Simulation summary

Compound & System & Method & Bader charge on the adsorbate (net) [e] & Adsorbate-induced work function change [eV] & Maximum harmonic vibrational wavenumber of the adsorbate [cm^-1] \\
\hline
O-precovered Ir(111) (5.8 O per nm²) with adsorbed CCHC & 1.03 nm² cell & rev-vdW-DF2 & -0.60 & -0.42 & 3076 \\